| Formula | System | Method | Remark | Electron affinity [eV] |
|---|---|---|---|---|
| GeSb2Se2Te2 | freestanding sheet, uniaxial strain εyy = +1%, y in-plane and ⊥ shortest lattice vector | r²SCAN | doubtful | 3.99 |
| MoWSe4 | freestanding sheet | GGA-PBEsol | - | 3.69 |